- Mg4La4Al3CdIn4 (P-43m, cubic): r2SCAN density 5.330 g/cm³, mean distance to the nearest neighbour 3.194 Å, lattice constant a 7.409 Å, mean distance from the Al site to its 8 nearest neighbours 3.200 Å